DFT results

orthorhombic ordered Hf$_{0.5}$Ti$_{0.5}$O$_2$(100) surface (Pmn2$_1$, orthorhombic) (5.8 Å thick layer) was studied in DFT-PBEsol, where its electron affinity (EA) equals 3.4 eV. Within DFT-PBE, a (11-20) film of GaAlN2 (about 8 Å thick) is found to have an electron affinity (EA) of 3.6 eV. Within DFT (LDA), a two-dimensional structure of trigonal AsBrZr (P3m1, trigonal) (3 monolayers) (remark: doubtful) is found to have an electron affinity (EA) of 4.0 eV. trigonal MnSb$_2$Si(11$\bar{2}$0) surface (P3m1, trigonal) (4.0 Å thick layer) was studied in DFT (LDA), where its electron affinity (EA) equals 4.8 eV.